rev-vdW-DF2 run on H atom transfer from adsorbed NH2 to the Si-terminated (112) surface of tetragonal WSi2, leaving NH* (remark: the surface itself rearranges) finished: N–H distance in the transition state, breaking bond = 1.54 Å, imaginary frequency of the transition state (magnitude, rigid slab) = 1226 cm⁻¹, net atomic Bader charges summed over the adsorbate in the transition state = -1.20 e, ZPE difference between transition state and initial state = -0.17 eV
B2GP-PLYP-D3(BJ)//ωB97X-D3(BJ) run on gas-phase dissociative electron attachment e⁻ + Si(nPr)Cl3 → SiCl3⁻ + nPr (remark: not checked against measurements) finished: thermochemical threshold at 0 K = 0.99 eV
r²SCAN+rVV10 run on amorphous HfO2 with 6.7 OH per nm², reaction C4H9S* + H2 → BuSH + H* at a full inhibitor layer of butanethiol (bound by BuSH + OH* → C4H9S* + H2O; 3.3 per nm²), 1.19 nm² cell (remark: one patch of a glass that a learned potential made) finished: partial charge of the reacting S atom at the transition state from Bader analysis = -0.29 e
ωB97M-V with measured sublimation enthalpies run on the reaction MoO2F2(g) + 8/3 BH3(g) → Mo(s) + 2/3 BF3(g) + 2 BH2OH(g) + H2(g) (remark: this method missed its lab check) finished: heat of reaction at 298 K (ΔH) = -6.78 eV